Simulation summary

(010) ordered Mg0.4Cd0.6Te0.2S0.8 surface in Cmc21 by r2SCAN => γ_surf 0.44 J m-2
KSnO2 in P-1 by r²SCAN+rVV10 => κ_ph,a (300 K, r2SCAN BTE) 4.21 W/mK, lattice contribution to the thermal conductivity along b at 300 K (Boltzmann transport, r2SCAN meta-GGA) 1.60 W/mK, c-axis κ_lat at 300 K from first-principles Boltzmann transport (r²SCAN) 2.13 W/mK, phonon mean free path at which the normalized cumulative κ_L reaches 0.5 (BTE with r2SCAN, T = 300 K) 23.9 nm, direction-averaged phonon thermal conductivity of the isotopically pure crystal at 300 K from the Boltzmann transport equation with r2SCAN 2.40 W/mK, Γ_4ph/Γ_total of heat-carrying phonons at 300 K (r2SCAN, BTE) 5.8 %